Computed values

At the DFT-r2SCAN level, Cu6Ag (I4/mmm) shows a worst-axis ρ_0λ of 7.85 ×10⁻¹⁶ Ω m².

According to DFT-r2SCAN, Mg5In5Ga2 (C2/m, #12) has a DOS at E_F of 0.38 per eV per atom.

According to DFT-HSE06, Tl2PaBr4F2 (C2/m, #12) has a largest absolute integrated magnetization in any Pa atomic sphere of 0.76 μ_B.

According to DFT-r2SCAN, WIr5 (Cmmm, #65) has a nearest-neighbour W–Ir distance of 2.67 angstrom and a closest Ir–Ir contact distance of 2.68 angstrom.